## Si3C2Ge (#31)
HSE results
electronic density of states near the Fermi level (within about 0.4 eV): 0.092 states/eV per atom

## Ti4C2SSe (P-6m2), Cl substituting for S, 1 in 4
r²SCAN+SOC results
electronic density of states near the Fermi level (within about 0.4 eV): 0.351 states/eV per atom

## Sc2ZnAl3 (R-3m), Hf substituting for Sc, 1 in 8
HSE results
electronic density of states near the Fermi level (within about 0.4 eV): 0.523 states/eV per atom

## Mn4NbZr (#216)
HSE results
electronic density of states near the Fermi level (within about 0.4 eV): 0.429 states/eV per atom
near-EF spin polarization: 26.48 %
largest atomic spin magnetic moment: 3.847 μB